Simulation summary

formula & symmetry & system & functional & remark & result \\
\hline
BaPdAuIn₂ & P4/nmm & (100) surface plane, outermost layer BaPdAuIn₂, subsurface BaPdAuIn₂ & r2SCAN & - & isotropic part of the surface stress tensor (positive for tension) 0.5 N/m \\
rhombohedral lithium metatantalate & - & Ni hopping between interstitial positions, q=+2, unpaired electrons: 2 & RPA+ on HSE06's orbitals & this method missed its lab check & migration energy within the (0 0 1) plane 2.10 eV \\
NbMo₇ & P4/mmm & (001) surface plane, outermost layer 2 Mo, subsurface 2 Mo and 2 Mo and, on the other side, outermost layer NbMo, subsurface 2 Mo & r2SCAN & - & average surface energy 3.53 J m⁻²; average of the principal surface stresses (mean of both faces, tension positive) 3.0 N/m \\
AgCoF₅ & C2/c & (001) surface plane, outermost layer half a layer of F, subsurface F and F & r²SCAN+U & - & surface energy γ 0.4 J m⁻² \\
PtSnS₄ & P2/m & (001) surface plane, outermost layer S, subsurface S and PtSn, from the bulk band edges & r²SCAN+rVV10 & - & VBM depth below vacuum 6.3 eV \\
CuAu-ordered GaAlN₂ & - & N(Ga) defect, at the allowed chemical potentials that minimize its formation energy & r²SCAN with HSE06 band edges & - & defect formation energy E^f for a mid-gap Fermi level 9.21 eV \\
RbMgAsI6 & P312 & Mg on As's site, in equilibrium with the phases into which the crystal would decompose & r²SCAN+rVV10 with HSE06 band edges & further charges may be stable & ΔEf(q = 0) with the Fermi energy at the VBM 0.48 eV; ΔEf(q = -1) with the Fermi energy at the VBM 1.73 eV \\
caesium tetrachlorozincate & Pnma & (100) surface plane, outermost layer Cl, subsurface Cs, from the bulk band edges & HSE06 & - & electron affinity (EA) 0.9 eV \\